4H-silicon carbide, nearest-neighbor O<sub>i</sub>–P<sub>Si</sub> pair, 4H polytype, charge 0, spin 1/2, on the hexagonal site of Si, about Cs symmetry, nucleus: Si with 4 C at 1.84 to 1.88 Å, 2.75 Å from the atom with the most spin
functional: r2SCAN on HSE06 geometries
remark: this charge is never the stable one; the isotropic part lacks core polarization
²⁹Si isotropic hyperfine coupling constant: -18.9 MHz
anisotropic part b of the silicon-29 hyperfine interaction (where A∥ = a + 2b): -0.30 MHz

C-doped Σ5 (001) twist grain boundary of bcc Mo, interstitial, 2.01 solute atoms/nm²
functional: PBEsol + Landauer transport
remark: the same calculation in r2SCAN missed its lab check on pure metals' clean boundaries; may not be converged
solute-induced increase in specific grain boundary resistance: 0.17 fΩ m²
specific resistance (resistance × area): 1.24 fΩ m²
1 − T̄ (T̄ = mean electron transmission probability): 61.2 %
area-normalised Landauer conductance, G/A: 0.4936 ×10¹⁵ S/m²

splitting of chemisorbed CH<sub>3</sub>C(CH)CH into adsorbed CH<sub>3</sub>C(C)CH and a hydrogen adatom on Si-terminated Mo<sub>3</sub>Si(110)
functional: harmonic transition-state theory on rev-vdW-DF2
remark: this method missed its lab check on barriers
log10 of the forward rate constant in s⁻¹ at 200 °C: 5.9
log10 of the forward rate constant in s⁻¹ at 300 °C: 7.1
log10 of the forward rate constant in s⁻¹ at 400 °C: 7.9
300 °C reverse rate constant per site at unit coverages, log10(k/s⁻¹): 9.6

clean silicon (001) surface with a 2×1 reconstruction, reaction PH3(g) → PH2* + H* (dissociative adsorption) at facing atoms of two dimer rows (bare Si and bare Si), 2.36 nm² surface cell
functional: HSE06-D3(BJ)//r2SCAN+rVV10
remark: r2SCAN+rVV10 missed its lab check on barriers; a state with two lone dangling bonds may have a lower, spin-polarized form
transition-state energy relative to the adsorbed state: 0.49 eV
saddle-point energy relative to the separated reactants: -0.93 eV
activation energy for the back reaction: 1.23 eV